Calculated properties

monoclinic CaSr₃S₂Cl₄ (space group Pm, No. 6) was studied in HSE06+D3(BJ), where its formation energy equals -2.65 eV/atom.

tetragonal Ga₄AgIn₃S₈ (space group P4/m, No. 83) was studied in r²SCAN, where its onset of strong absorption (10 per μm) equals 1.204 eV, its reflectance at 589 nm equals 19.74 %, its refractive index at 589 nm equals 2.459, its refractive index at 193 nm equals 2.011 and its extinction coefficient at 193 nm equals 1.861.

Within optB88-vdW, neutral V_Se (next to 3 Ga) in a sheet of Ga₃InSe₃S (48-atom supercell) is found to have an ionization potential of 5.59 eV.

The (100) surface of BaPtIn3 (space group P4/nmm) (9.6 Å film) was studied in r2SCAN+SOC, where its work function equals 3.62 eV.

Within LDA, the (010) surface of SrTaF7 (space group P21/m) (14.4 Å film) is found to have an ionization potential of 9.44 eV.

Within LDA (VWN), Bi_Mg in cubic magnesium fluorotitanate (MgTiF₆) (space group Fm3̄m, No. 225) (1 of 4 replaced) is found to have a calculated widest gap near the Fermi level of 3.946 eV and a calculated gap between filled and empty levels of 0.000 eV.

A (010) slab of orthorhombic Au₂SrSiSe₄ (space group I222, No. 23) (d_slab = 11.6 Å) was studied in GW (G0W0@PBEsol), where its calculated band gap equals 2.65 eV.

Neutral V_Ca in tetragonal Ga₇ZnCa₂ (space group P4̄m2, No. 115) (30-atom supercell) was studied in HISS, where its density of states within about 0.4 eV of the Fermi level equals 0.214 states/eV per atom.

tetragonal In₃Sc₂ (space group P4/m, No. 83) was studied in PBEsol, where its formation energy equals -0.45 eV/atom.

An isolated sheet of monoclinic Ga₂SeS (space group P2/m, No. 10) (2 ML) was studied in LDA, where its electron affinity equals 4.31 eV.

Neutral Zr_I (site 2 of 2) in trigonal RuZrI₆ (space group P31m, No. 157) (24-atom supercell) was studied in r2SCAN+rVV10 (remark: doubtful), where its net spin moment of the cell equals 1 μB and its largest spin moment on one atom equals 0.752 μB.

Neutral V_Pd (site 3 of 5) in orthorhombic Ag₅Pd₇ (space group Pmm2, No. 25) (36-atom supercell) was studied in HSE06, where its density of states within about 0.4 eV of the Fermi level equals 0.496 states/eV per atom.

Nb_Ta in orthorhombic NiPt₂Ta (space group Pmmn, No. 59) (1 of 8 replaced) was studied in HSE06, where its density of states within about 0.4 eV of the Fermi level equals 0.353 states/eV per atom.

W_Sc (8-fold site) in orthorhombic Cu₂CoSc₃ (space group Cmmm, No. 65) (8.33% W substitution) was studied in PBEsol, where its lattice constant a equals 4.478 Å, its lattice constant b equals 13.35 Å, its lattice constant c equals 3.157 Å, its mean distance from the doped site to its 8 nearest neighbours equals 2.534 Å and its change in volume per atom equals -0.803 %.

Within r²SCAN, neutral V_Bi in tetragonal Bi₄Y₅S (space group I4/m, No. 87) (30-atom supercell) is found to have a density of states within about 0.4 eV of the Fermi level of 0.325 states/eV per atom.

Within PBEsol, hexagonal Sn₃Rh₂ (space group P6₃/mmc, No. 194) (remark: without LO-TO splitting) is found to have a highest zone-center phonon of 198 cm-1.